Simulation summary

A C atom (in a molecule with no bond to the surface; bonded to 3 H and C; one of 2 alike) of intact adsorbed SiHMe(OEt)2 on α-cristobalite SiO2(101) with 4.9 single silanols per nm² (coverage 0.61 per nm²) was studied in HSE06 ΔSCF on r2SCAN+rVV10 geometries (remark: not checked against measurements), where its core-level C 1s binding-energy shift (relative to C bonded to 3 H and C in gaseous SiHMe(OEt)2) equals -0.08 eV. A C atom (bonded to H, 2 C and Ru; one of 4 alike) of intact adsorbed tricarbonyl(1,3-cyclohexadiene)ruthenium on Ru(0001)-(2×2) with 0.25 ML of O in hcp sites (0.99 nm⁻² coverage) was studied in PBEsol ΔSCF on r2SCAN+rVV10 geometries (remark: not checked against measurements), where its core-level C 1s binding-energy shift (relative to C bonded to H, 2 C and Ru in gaseous Ru(chd)(CO)3, a mean over 4 such atoms, after adding the adsorbate-free surface's work function) equals -1.24 eV. Within r2SCAN ΔSCF on r2SCAN+rVV10 geometries, a C atom (in a molecule with no bond to the surface; bonded to 2 H and 2 C; one of 2 alike) of intact adsorbed Ru(EtCp)2 on OH-terminated m-HfO₂(1̄11) (terminal OH: 2.3 nm⁻², bridging OH: 2.3 nm⁻²) (0.76 nm⁻² coverage) (remark: not checked against measurements) is found to have a core-level C 1s binding-energy shift (relative to C bonded to 2 H and 2 C in gaseous Ru(EtCp)2) of -0.24 eV, an initial-state part of the C 1s shift (relative to C bonded to 2 H and 2 C in gaseous Ru(EtCp)2) of 0.53 eV and a final-state (screening) part of the C 1s shift (relative to C bonded to 2 H and 2 C in gaseous Ru(EtCp)2) of -0.77 eV. Within HSE06 ΔSCF on r2SCAN+rVV10 geometries, a C atom (bonded to H and 2 C, and to Si of the surface) of intact adsorbed RuCp2 on bare β-Si₃N₄ (0001) surface (0.67 nm⁻² coverage) (remark: not checked against measurements; the surface is metastable, as it has a lower form; partly dissociated, with a bond stretched by over 18%) is found to have a core-level C 1s binding-energy shift (relative to C bonded to H, 2 C and Ru in gaseous RuCp2) of -0.51 eV. Within PBEsol ΔSCF on r2SCAN+rVV10 geometries, a C atom (in C11H21O2; bonded to 3 H and C; one of 6 alike) of reacted 2,2,6,6-tetramethyl-3,5-heptanedione (enol) (turned into C11H21O2 (with H from the slab, on Si)) on Si(100)-(2×1), with one H on each dimer atom (coverage 0.42 per nm²) (remark: not checked against measurements; other products may be lower) is found to have a core-level C 1s binding-energy shift (relative to C bonded to 3 H and C in gaseous Hthd, a mean over 6 such atoms) of -0.97 eV. A C atom (bonded to 2 H, C and Al; C-C 1.53 Å, C-Al 1.98 Å) of intact adsorbed AlEt3 on bare Co(0001) (coverage 1.19 per nm²) was studied in PBEsol ΔSCF on r2SCAN+rVV10 geometries (remark: not checked against measurements; partly dissociated, with a bond stretched by over 18%; at best metastable, as a reacted form is lower), where its core-level C 1s binding-energy shift (relative to C bonded to 2 H, C and Al in gaseous AlEt3, after adding the adsorbate-free surface's work function) equals -0.92 eV. A C atom (bonded to 3 H and Si; one of 3 alike) of intact adsorbed SiMe3(OMe) on clean Mo(110) surface (0.89 nm⁻² coverage) was studied in r2SCAN ΔSCF on r2SCAN+rVV10 geometries (remark: not checked against measurements; the hole is probably overscreened in this small cell; a charge-transfer final state, so the main line may lie higher), where its core-level C 1s binding-energy shift (relative to C bonded to 3 H and Si in gaseous SiMe3(OMe), after adding the adsorbate-free surface's work function) equals 0.24 eV. A C atom (in C12H29N3Ta; bonded to 2 H, N and C; one of 4 alike) of the adsorbed product of the step O-H* + Ta(NtBu)(NEt2)3 → O-Ta(NtBu)(NEt2)2* + HNEt2 on hydroxylated monoclinic ZrO₂(001) surface (7.5 bridging OH/nm²) (0.93 nm⁻² coverage) was studied in r2SCAN ΔSCF on r2SCAN+rVV10 geometries (remark: not checked against measurements; the product may have lower forms), where its core-level C 1s binding-energy shift (relative to C bonded to 2 H, N and C in gaseous Ta(NtBu)(NEt2)3, a mean over 6 such atoms) equals -0.63 eV, its initial-state part of the C 1s shift (relative to C bonded to 2 H, N and C in gaseous Ta(NtBu)(NEt2)3, a mean over 6 such atoms) equals 0.22 eV and its final-state (screening) part of the C 1s shift (relative to C bonded to 2 H, N and C in gaseous Ta(NtBu)(NEt2)3, a mean over 6 such atoms) equals -0.85 eV. A C atom (bonded to 1 N at 1.47 Å and 3 Si at 1.87 to 1.90 Å; bonded to the added N; 0.7 Å into the 4H-SiC from the interface at the C face (000-1) of 4H-SiC) at a C dangling bond (backed by three Si) with added NH2 (charge 0; 0.6 Å into the amorphous SiO2 from the interface at the C face (000-1) of 4H-SiC) in a stack of SiO₂/4H-SiC structure with polar interfaces was studied in r2SCAN ΔSCF on HSE06 geometries (remark: atoms' shifts narrowly missed their lab check; one small model of the interface), where its defect-induced shift in the C 1s binding energy of the same atom equals 0.67 eV. Within HSE06 ΔSCF on r2SCAN+rVV10 geometries, a C atom (in C4H13AlNO; bonded to 2 H, N and C) of the adsorbed product of the step O-AlH2(NEtMe2)* + H2O → O-AlH(OH)(NEtMe2)* + H2 (earlier: AlH3(NEtMe2) binds at O-H and loses H as H2) on hydroxylated α-Al2O3(0001), with 15.3 bridging OH per nm² (coverage 0.73 per nm²) (remark: not checked against measurements; the product may have lower forms) is found to have a core-level C 1s binding-energy shift (relative to C bonded to 2 H, N and C in gaseous AlH3(NEtMe2)) of -2.02 eV. Within RPBE ΔSCF on r2SCAN+rVV10 geometries, a C atom (in C2H6N; bonded to 3 H and N; one of 2 alike) of reacted Ta(NMe2)5 (split into C8H24N4Ta (on Ni and Si) and C2H6N (on Ni and Si)) on pristine (010) facet of Pnma NiSi (smallest lattice constant b) (0.44 nm⁻² coverage) (remark: not checked against measurements; the thin slab distorts; the surface is metastable, as it has a lower form; other products may be lower) is found to have a C 1s BE shift (adsorbate-free surface WF added, ref. C bonded to 3 H and N in PDMAT gas) of -0.34 eV. A C atom (in CH3; bonded to 3 H, and to Pt of the surface; one of 2 alike) of reacted GaMe3 (split into CH3Ga (on Pt) and 2 × CH3 (on Pt)) on clean Pt(111) surface (0.94 nm⁻² coverage) was studied in PBEsol ΔSCF on r2SCAN+rVV10 geometries (remark: not checked against measurements; other products may be lower), where its chemical shift ΔE_b of the C 1s core level, vacuum-referenced by adding the adsorbate-free surface's work function, relative to C bound to 3 H and Ga in an isolated Ga(CH3)3 molecule equals -0.81 eV. A C atom (in C4H10Al; bonded to 2 H, C and Al; C-C 1.54 Å, C-Al 1.97 Å) of reacted AlEt3 (split into C4H10Al (on O) and C2H5 (on Zn)) on (0001) face of wurtzite-structure ZnO after hydroxylation, carrying 5.6 OH bridges per nm² (0.92 nm⁻² coverage) was studied in PBEsol ΔSCF on r2SCAN+rVV10 geometries (remark: not checked against measurements; the slab has an unscreened polarization field; other products may be lower), where its carbon 1s core-electron binding energy shift (ΔCEBE) from C bonded to 2 H, C and Al in an isolated Al(C₂H₅)₃ molecule equals -2.59 eV.